Relaxed structures from a DFT study of an O vacancy near the interface of SiO2 on the polar faces of Al0.25Ga0.75N

They can include metastable forms and reference structures, such as a clean host or a free molecule. Learned potentials proposed many of the starting structures, and made any amorphous part.

A periodic cell (Al40Ga118H12N150O145Si66, charge +1, net moment 1 μB), relaxed in HSE06:
531
Lattice="11.0371 11.4701 0 -11.9201 11.4701 0 0.8757 -0.6175 24.9292" pbc="T T T"
N -2.979 7.174 0.493
N -9.174 8.84 0.455
N 2.3 8.834 0.468
N -3.424 18.656 0.51
N -6.852 11.062 0.596
N 4.625 11.061 0.6
N -2.073 4.155 0.699
N 3.298 5.717 0.736
N 0.165 6.442 0.726
N -6.054 7.931 0.695
N 5.427 7.935 0.702
N -2.517 15.63 0.692
N 2.854 17.186 0.724
N -0.279 17.918 0.713
N -5.678 16.365 0.755
N 5.798 16.362 0.754
N -1.103 1.136 0.945
N 1.038 3.395 0.867
N -0.721 9.561 0.86
N -3.691 10.317 0.853
N 7.786 10.326 0.864
N -10.034 11.886 0.882
N 1.444 11.882 0.884
N -1.548 12.602 0.941
N -4.697 13.375 0.877
N 6.784 13.374 0.883
N 0.593 14.862 0.858
N -1.161 21.036 0.856
N -7.785 14.167 0.964
N 3.691 14.16 0.962
Ga -1.182 7.71 1.243
Ga -7.382 9.3 1.22
Ga 4.097 9.298 1.227
Ga -1.623 19.185 1.242
Ga -3.449 5.406 1.254
Ga 1.924 7.029 1.285
Ga -4.257 8.508 1.306
Ga 7.22 8.517 1.321
Al -10.422 10.066 1.286
Al 1.053 10.063 1.296
Ga -8.169 12.319 1.32
Ga 3.306 12.315 1.326
Ga -0.765 16.17 1.341
Ga -3.89 16.88 1.258
Ga 1.482 18.504 1.267
Ga -2.465 2.393 1.417
Ga 2.791 3.975 1.44
Ga -0.323 4.696 1.353
Al 5.022 6.175 1.387
Al -1.991 10.853 1.443
Al 9.491 10.858 1.446
Ga -5.124 11.554 1.352
Ga 6.351 11.556 1.361
Ga -2.909 13.865 1.407
Ga 2.346 15.443 1.427
Al 4.578 17.643 1.379
Al 0.596 1.656 1.469
Al 0.152 13.124 1.465
Ga -6.011 14.643 1.508
Ga 5.466 14.64 1.506
N -3.444 5.451 3.243
N -1.203 7.721 3.225
N -7.372 9.23 3.221
N 4.105 9.229 3.232
N 1.103 9.983 3.214
N -3.888 16.924 3.246
N -1.646 19.194 3.219
N 0.662 21.456 3.205
N 0.628 1.649 3.332
N -0.308 4.695 3.298
N 5.005 6.223 3.29
N 1.973 7.016 3.272
N -4.32 8.484 3.255
N 7.157 8.489 3.269
N -2.035 10.794 3.316
N 9.445 10.798 3.319
N -5.148 11.562 3.303
N 6.331 11.561 3.312
N -8.192 12.331 3.293
N 3.285 12.325 3.299
N 0.186 13.115 3.328
N -0.753 16.165 3.286
N 4.564 17.691 3.279
N 1.531 18.486 3.255
N 2.809 4.004 3.374
N -2.95 13.881 3.35
N 8.532 13.879 3.36
N -6.013 14.681 3.42
N 5.466 14.678 3.417
N 2.366 15.471 3.362
Ga -2.087 4.215 3.926
Al 3.262 5.755 3.923
Ga 0.168 6.484 3.884
Ga -2.969 7.223 3.889
Al -6.057 7.99 3.86
Al 5.422 7.992 3.874
Al 2.385 8.761 3.893
Ga -0.696 9.502 3.865
Ga -3.824 10.274 3.906
Ga 7.66 10.278 3.917
Ga -6.906 11.023 3.916
Ga 4.574 11.02 3.923
Ga -9.967 11.801 3.874
Ga 1.507 11.798 3.881
Ga -1.6 12.599 3.918
Ga 9.883 12.597 3.93
Ga 3.679 14.13 3.944
Ga 0.587 14.913 3.939
Ga -2.531 15.685 3.921
Al 5.877 16.449 3.918
Al -5.601 16.45 3.925
Al 2.819 17.223 3.904
Ga -0.276 17.955 3.869
Ga -3.408 18.695 3.893
Al 1.944 20.231 3.878
Ga -1.136 20.974 3.86
Ga 1.032 3.443 3.952
Ga -4.713 13.347 3.965
Ga 6.766 13.346 3.967
Ga -7.799 14.13 3.953
N 3.229 5.765 5.831
N -2.962 7.247 5.842
N -6.067 8.028 5.772
N 5.412 8.031 5.79
N 2.402 8.744 5.827
N -0.705 9.515 5.82
N -9.982 11.815 5.82
N 1.493 11.808 5.833
N -5.6 16.449 5.822
N 5.882 16.446 5.815
N 2.789 17.23 5.807
N -0.256 17.924 5.844
N -3.401 18.719 5.846
N 1.962 20.21 5.805
N -1.146 20.985 5.811
N 0.996 3.452 5.883
N -2.036 4.222 5.874
N 0.191 6.455 5.864
N -3.867 10.311 5.862
N 7.623 10.312 5.876
N -6.888 11.013 5.883
N 4.597 11.007 5.891
N -1.609 12.59 5.853
N 9.876 12.587 5.868
N -4.736 13.315 5.901
N 6.746 13.313 5.902
N -7.811 14.127 5.895
N 3.67 14.124 5.884
N 0.55 14.92 5.87
N -2.484 15.691 5.868
Al 1.929 6.993 6.442
Ga -1.183 7.737 6.442
Al -7.339 9.256 6.439
Ga -2.063 10.79 6.419
Ga 9.43 10.783 6.44
Ga 0.165 13.101 6.449
Ga -2.946 13.875 6.444
Ga 8.534 13.876 6.443
Ga 2.335 15.434 6.442
Al -0.742 16.171 6.442
Al 1.484 18.455 6.412
Ga -1.618 19.212 6.443
Ga 0.618 21.504 6.437
Ga 0.619 1.629 6.458
Ga 2.777 3.966 6.466
Al -0.295 4.699 6.459
Ga -3.403 5.466 6.51
Ga 5.01 6.251 6.508
Ga -4.31 8.509 6.484
Ga 7.175 8.51 6.491
Al 4.14 9.256 6.459
Ga 1.055 10.03 6.46
Al -5.162 11.562 6.471
Al 6.324 11.561 6.477
Ga -8.225 12.317 6.477
Ga 3.26 12.315 6.465
Ga -6.028 14.663 6.488
Ga 5.453 14.661 6.481
Ga -3.845 16.938 6.513
Ga 4.567 17.721 6.49
N -0.294 4.669 8.348
N -0.746 16.141 8.327
N 1.485 18.434 8.319
N 0.65 1.587 8.401
N 2.804 3.932 8.407
N 1.933 6.987 8.365
N -1.219 7.756 8.386
N -7.304 9.232 8.355
N 4.174 9.234 8.384
N -10.409 10.095 8.402
N -2.07 10.781 8.352
N 9.437 10.77 8.386
N -5.174 11.585 8.367
N 6.319 11.581 8.375
N -8.257 12.362 8.439
N 3.233 12.359 8.421
N 0.192 13.059 8.392
N -2.955 13.863 8.363
N 8.524 13.866 8.362
N -6.063 14.706 8.446
N 5.422 14.697 8.438
N 2.362 15.393 8.378
N -1.646 19.234 8.389
N -3.448 5.442 8.464
N 5.058 6.251 8.505
N -4.354 8.481 8.45
N 7.136 8.485 8.459
N 1.058 10.091 8.457
N -3.893 16.918 8.467
N 4.615 17.717 8.486
Ga 0.112 6.468 8.938
Ga -1.626 12.579 8.944
Ga 9.867 12.595 8.924
Al -7.809 14.156 8.943
Al 3.671 14.154 8.919
Ga -0.326 17.931 8.925
Ga 1.939 20.232 8.903
Ga 1.03 3.388 9.048
Ga -2.068 4.167 9.014
Ga 3.278 5.692 9.049
Ga 2.398 8.773 8.961
Ga -0.763 9.53 9.003
Ga -3.844 10.287 8.98
Ga 7.647 10.285 8.986
Ga -6.924 11.04 9.006
Ga 4.566 11.048 9.02
Al -9.979 11.84 9.026
Al 1.508 11.871 8.993
Ga -4.722 13.384 9.011
Ga 6.765 13.38 9.018
Ga 0.582 14.87 9.014
Ga -2.513 15.639 9.007
Ga 2.832 17.156 9.016
Ga -1.132 20.992 9.029
Ga -2.982 7.235 9.092
Al -6.064 8.007 9.138
Al -5.604 16.426 9.142
Al 5.873 16.423 9.121
Ga -3.405 18.709 9.096
Al 5.432 8.008 9.152
N -1.636 12.589 10.846
N 9.85 12.613 10.825
N -7.843 14.198 10.788
N 3.634 14.196 10.757
N -0.288 17.954 10.85
N 1.912 20.158 10.842
N -2.048 4.098 10.929
N 0.151 6.502 10.86
N -3.821 10.293 10.897
N 7.696 10.298 10.921
N 1.531 11.884 10.949
N -2.496 15.577 10.919
N 0.985 3.293 11.005
N 3.199 5.746 11.037
N -2.962 7.235 11.034
N 2.359 8.744 10.994
N -0.746 9.569 10.989
N -6.964 11.021 10.999
N 4.543 11.031 10.998
N -9.958 11.851 10.983
N -4.675 13.386 10.957
N 6.81 13.38 10.976
N 0.541 14.785 10.959
N 2.758 17.191 11.001
N -3.376 18.708 11.037
N -1.084 21.03 11.03
N -6.148 8.074 11.133
N 5.369 8.079 11.127
N -5.613 16.409 11.112
N 5.866 16.398 11.083
Al 1.865 6.972 11.2
Al 1.432 18.421 11.155
Ga 1.037 10.089 11.279
Ga 9.467 10.837 11.352
Ga -8.154 12.454 11.421
Ga 3.357 12.463 11.447
Ga -0.285 4.674 11.512
Ga -2.096 10.846 11.508
Ga -5.149 11.591 11.508
Ga 6.356 11.589 11.545
Al 0.084 13.027 11.524
Al -2.91 13.84 11.531
Ga 5.369 14.553 11.544
Ga -0.731 16.144 11.505
Al 0.517 1.51 11.569
Al -7.545 9.331 11.65
Ga -10.31 10.043 11.554
Al 8.576 13.831 11.556
Ga -6.099 14.555 11.588
Ga 2.295 15.363 11.63
Ga 2.741 3.896 11.663
Ga -3.327 5.4 11.651
Ga -1.175 7.735 11.718
Ga -4.278 8.541 11.666
Ga 7.24 8.534 11.678
Al 4.039 9.348 11.725
Ga -3.759 16.877 11.668
Ga -1.584 19.201 11.726
Ga 4.978 6.235 11.809
Ga 4.524 17.682 11.787
O 4.62 13.446 13
O 0.115 0.751 13.115
O -8.78 9.725 13.104
O -0.21 12.4 13.126
O -6.776 13.531 13.06
H 2.803 3.816 13.188
O -0.095 5.163 13.244
H -0.943 7.895 13.229
O 8.849 13.512 13.237
O -2.603 13.593 13.218
H 2.353 15.244 13.152
O -0.547 16.593 13.244
H -1.365 19.331 13.244
O 6.412 11.301 13.316
O -4.998 11.39 13.273
O -2.785 5.228 13.364
O -3.962 8.912 13.433
O 3.359 9.675 13.387
O -3.231 16.726 13.386
O 7.507 8.868 13.457
O 4.543 17.479 13.614
O 4.962 6.201 13.652
O -2.405 11.03 13.677
Si -1.62 12.534 13.913
Si -3.99 10.404 14.015
Si 9.798 12.458 14.001
Si 7.433 10.338 14.085
O 8.953 11.016 14.058
Si -1.397 5.229 14.174
Si -1.838 16.674 14.188
Si 4.724 13.72 14.601
O 2.867 19.161 14.618
Si -8.452 9.269 14.681
Si -6.686 13.764 14.67
O 5.954 14.775 14.793
Si 3.217 9.287 14.936
O -7.076 10.044 14.929
O -5.525 14.899 14.895
Si 3.711 17.814 14.952
Si 4.3 6.324 15.107
O -8.172 14.203 15.144
O 3.289 14.197 15.134
O -1.3 3.989 15.198
O -1.396 6.538 15.159
O 3.603 7.795 15.225
O -1.752 15.422 15.204
O 2.555 16.701 15.234
O -1.797 17.967 15.194
O 3.074 5.266 15.269
O -1.266 12.886 15.446
O -0.758 1.474 15.464
O -4.543 10.481 15.543
O 4.987 12.359 15.465
O 6.666 10.25 15.562
O -6.306 12.483 15.563
O 0.728 14.68 15.622
O 1.192 3.305 15.711
Si 2.736 3.778 15.837
O -9.57 9.522 15.82
Si 2.237 15.224 15.805
O -3.726 5.545 15.878
O 1.946 9.646 15.853
Si -6.088 10.918 15.859
Si 5.233 10.862 15.911
Si -0.37 2.965 15.997
Si -0.825 14.375 15.973
O -4.077 16.938 16.004
Si 6.686 15.501 16.06
Si -4.717 15.436 16.194
O -6.414 6.546 16.317
Si -2.534 6.629 16.283
Si -2.914 18.059 16.339
O 5.268 6.34 16.422
O -2.82 8.227 16.536
O 8.65 8.182 16.531
O -0.53 9.631 16.633
O -0.979 21.047 16.617
O 7.71 14.445 16.718
O -3.68 14.343 16.774
O 5.485 15.7 17.129
Si 0.984 9.415 17.193
Si 0.544 20.834 17.159
Si 9.496 9.328 17.318
O 4.65 10.505 17.348
O 3.07 3.8 17.394
Si -1.979 9.357 17.352
O -6.552 10.574 17.36
O 2.496 15.248 17.377
O -5.827 15.57 17.373
O 8.618 10.684 17.531
O -0.842 3.044 17.559
O -2.857 10.691 17.639
O -1.2 14.451 17.555
Si 5.153 17.199 17.648
O -2.013 6.118 17.727
Si 5.722 5.607 17.817
O -2.356 17.623 17.795
O 1.126 7.953 17.916
O 0.676 19.396 17.937
Si -2.394 2.927 18.052
Si -2.735 14.343 18.102
O -10.075 10.534 18.218
O 1.416 10.56 18.265
O -4.552 6.225 18.48
O 7.029 6.182 18.618
Si 2.68 16.062 18.738
O 3.946 17.074 18.7
Si 3.169 4.591 18.776
O 4.471 5.562 18.826
O -1.536 8.888 18.841
O 8.428 12.997 18.805
O -2.034 20.359 18.828
O 1.878 5.55 18.935
Si -3.043 5.724 18.914
Si -6.525 11.034 18.909
Si 4.877 10.974 18.916
Si 8.021 11.448 18.854
O -2.907 12.98 18.926
O 6.432 11.317 18.953
Si -3.421 11.461 18.975
O 1.387 16.996 18.995
Si -3.362 17.169 18.981
O -2.892 4.111 19.056
O 4.047 12.341 19.146
O -7.428 12.37 19.108
O -3.193 15.559 19.081
O -4.999 11.443 19.166
Si 1.403 7.054 19.271
Si 0.994 18.534 19.299
O 3.33 3.398 19.832
O 4.452 9.704 19.827
O -7.013 9.764 19.809
Si -10.259 11.061 19.754
Si 1.228 11.095 19.8
O 2.955 14.881 19.792
O 2.106 1.125 19.989
O 2.612 7.791 20.042
O 1.661 12.636 20.009
O 2.264 19.242 19.999
Si -8.345 13.297 20.089
Si 3.14 13.317 20.102
O 0.111 6.844 20.247
Si -1.509 9.797 20.192
Si 9.931 9.822 20.157
O 8.607 10.735 20.183
O -0.301 10.861 20.218
O 11.156 10.864 20.167
O -2.555 6.45 20.266
O -2.839 10.686 20.273
O -2.895 17.876 20.344
O -0.262 18.414 20.336
Si -8.185 9.095 20.714
Si 3.261 9.084 20.752
O -9.377 10.184 20.778
O 2.139 10.243 20.821
Si -1.277 7.077 21.043
Si -1.668 18.6 21.103
O -1.403 8.667 21.315
O -1.905 20.189 21.313
O -7.574 13.349 21.502
O 3.906 13.368 21.514
O -6.115 11.223 22.106
O 5.373 11.231 22.092
O -7.826 8.675 22.247
O 3.64 8.655 22.27
O -1.382 6.433 22.555
Si -6.665 12.634 22.605
Si 4.812 12.633 22.608
O -1.763 17.972 22.626
O 5.367 4.208 23.238
O -5.313 8.637 23.174
O 6.15 8.64 23.175
O 4.923 15.679 23.23
O 0.009 4.281 23.306
O 1.562 7.308 23.271
O -0.43 15.75 23.296
O 1.137 18.786 23.256
O -1.264 1.92 23.395
O -2.691 4.101 23.402
O 2.772 4.708 23.36
O -4.071 6.257 23.407
O -5.479 13.422 23.381
O -1.705 13.392 23.394
O 5.993 13.42 23.39
O -3.129 15.579 23.392
O 2.324 16.179 23.35
O -4.501 17.736 23.412
O 1.559 0.88 23.526
Ga -5.446 10.374 23.536
Ga 6.029 10.377 23.535
O 1.117 12.342 23.525
O 4.692 6.617 23.565
O -2.721 8.326 23.572
O 8.729 8.341 23.59
Si 2.702 8.373 23.584
O -1.131 10.347 23.639
O 10.343 10.351 23.649
O -3.702 10.903 23.59
O 7.77 10.913 23.594
O 4.244 18.09 23.554
Si 2.274 19.856 23.559
Ga 1.208 5.565 23.702
Si -2.513 6.739 23.679
O -9.456 9.869 23.689
O 2.013 9.858 23.7
O -7.782 12.128 23.746
O 3.697 12.107 23.739
Ga -4.891 15.195 23.731
Ga 6.582 15.196 23.734
Ga 0.76 17.047 23.686
Si -2.949 18.231 23.703
Si -1.261 3.462 23.812
Si -5.319 7.236 23.849
Si -1.702 14.936 23.804
Ga -0.187 0.594 23.893
Si 4.22 5.083 23.863
Si 6.165 7.24 23.854
Ga -0.632 12.061 23.889
Si 3.773 16.554 23.852
Si -2.601 9.85 24.014
Si 8.871 9.863 24.026
Si -9.19 11.419 24.054
Si 2.285 11.409 24.056
H 1.942 2.757 24.773
H 0.102 9.043 24.77
H -3.861 12.73 24.782
H 7.624 12.725 24.789
H 1.495 14.224 24.764
H -0.341 20.518 24.767
H -6.818 13.588 24.881
H 4.665 13.576 24.879
